formula & case & functional & remark & result \\
\hline
β-Si$_3$N$_4$(0001) surface terminated with 6.0 NH$_2$ and 6.0 NH per nm² & band of the scissor of NH2 bonded to Si (one mode per cell) at the reacting site before the step N-H* + SiH2I2 → N-SiH2I* + HI, 1.5 nm² cell & DFT-PBEsol & not checked against measurements & IR intensity per cell with the field normal to the surface 29 km/mol \\
otherwise hydrogen-terminated Si(111) surface & band of the antisymmetric deformation of SiH3 bonded to Si (2 modes per cell) at the reacting site after the step SiH4(g) → SiH3* + H* (at two neighbouring top atoms (bare Si and bare Si)), 1.2 nm² cell & DFT-PBEsol & not checked against measurements; the product may have lower forms; rough, from few k-points & IR intensity per cell summed over both in-plane directions 130 km/mol \\
OH-terminated α-cristobalite SiO$_2$(101) with 4.9 single Si-OH groups per nm² & band of the Si-O stretch of OH bonded to Hf and Si (mixed with the motion of the slab's own bonds; one mode per cell) at the reacting site before the step O-HfCl3* + NH3 → O-HfCl2(NH2)* + HCl (earlier: HfCl4 binds at O-H and loses Cl as HCl), 1.6 nm² cell & r2SCAN+rVV10 & not checked against measurements; less sure, as it couples to atoms that were held & IR intensity per cell with the field normal to the surface 48 km/mol \\
OH-covered monoclinic HfO$_2$(-111) (2.3 terminal OH nm⁻², 2.3 bridging OH nm⁻²) & band of the bend of OH bonded to Hf (mixed with the torsion of OH bonded to Hf; 2 modes per cell) at the reacting site before the step Mo(CO)6 → Mo(CO)5* + CO, 1.3 nm² cell & r2SCAN+rVV10 & not checked against measurements; less sure, as it couples to atoms that were held & IR intensity per cell with the field normal to the surface 65 km/mol \\